{"formula": "cubic indium(III) oxide", "case": "N incorporated on the O sublattice neighboring Al incorporated on the In sublattice, charge 0, spin 1/2, on the In site with 6 O at a mean 2.18 Å, about C1 symmetry, nucleus: O with 4 In at 2.16 to 2.24 Å, 2.97 Å from the atom with the most spin", "xc": "DD-PBE0 on HSE06 geometries", "¹⁷O A_iso [MHz]": -3.81, "anisotropic ¹⁷O hyperfine coupling constant b (A∥ = a + 2b) [MHz]": -4.60, "¹⁷O NQCC [MHz]": 2.11, "Voronoi spin population of the atom [electrons]": 0.023}
{"formula": "C", "sg": "Fd-3m", "case": "Mg on C's site next to Sn on C's site, charge -1, spin 1/2, about C1 symmetry, nucleus: Mg with 9 C at 1.82 to 2.07 Å and 1 Sn at 2.30 Å, part of the defect, 1.82 Å from the atom with the most spin", "xc": "r²SCAN on HSE06 geometries", "Voronoi spin population of the atom [electrons]": 0.014}